| formula | space group | functional | result |
|---|---|---|---|
| PdPt4Sb2 | P4/mmm | r²SCAN+rVV10 | density ρ 15.33 g/cm³; ΔE vs. competing phases 56 meV atom⁻¹; cohesive energy 5.21 eV/atom; N(E_F) 0.44 per eV per atom |
| Al2Ge2O7 | C2/c | r²SCAN+rVV10 | density ρ 4.14 g/cm³; ΔE vs. competing phases 48 meV atom⁻¹; cohesive energy 5.75 eV/atom |
| BaCo2P2 | I4/mmm | r²SCAN+rVV10 | density ρ 5.98 g/cm³; ΔE vs. competing phases -96 meV atom⁻¹; cohesive energy 4.73 eV/atom; N(E_F) 0.48 per eV per atom |
| LuOs2Al10 | Cmcm | r2SCAN | density ρ 6.59 g/cm³; ΔE vs. competing phases -20 meV atom⁻¹; cohesive energy 4.83 eV/atom; N(E_F) 0.26 per eV per atom |
| InAsTe3 | R3m | r2SCAN | density ρ 5.61 g/cm³; ΔE vs. competing phases 61 meV atom⁻¹; cohesive energy 2.58 eV/atom |
| Au3InBi2 | Cmcm | r²SCAN+rVV10 | density ρ 12.85 g/cm³; ΔE vs. competing phases 3 meV atom⁻¹; cohesive energy 3.29 eV/atom; N(E_F) 0.33 per eV per atom |
| SrTa2N3 | P63/mcm | r2SCAN | density ρ 11.22 g/cm³; ΔE vs. competing phases 287 meV atom⁻¹; cohesive energy 6.42 eV/atom; N(E_F) 0.11 per eV per atom |
| Y2NiAlGe5 | Amm2 | r2SCAN | density ρ 6.02 g/cm³; ΔE vs. competing phases 53 meV atom⁻¹; cohesive energy 4.55 eV/atom; N(E_F) 0.37 per eV per atom |